Simulation summary

r2SCAN ΔSCF run on amorphous InGaZnO4, O atom (of a hydroxyl; neighbours Ga at 1.90 Å (which has 4 O), In at 2.32 Å (6 O); H at 0.982 Å; 0.98 Å from the defect) at interstitial H (charge -1; as a hydroxyl; nearest metals Ga at 2.4 Å, Zn at 2.6 Å, In at 2.8 Å, Ga at 3.1 Å and Zn at 3.3 Å) (remark: a learned potential made the glass; metals trap two of the electrons, and in HSE06 such forms are almost never as stable as charge +1; includes a lasting rearrangement of the glass; without the cell's charged background, about 0.2 eV higher per unit of positive charge) finished: ΔBE(O 1s) relative to the O mean in the defect-free film = 1.29 eV